compound	space group	theory	mean first-shell distance at the Zr site [angstrom]
Zr2SnS4Te2	Cm	r²SCAN+rVV10	2.685
La3Al15Zr5O37 (lanthanum aluminum zirconium oxide)	Cc, no. 9	HSE06	2.096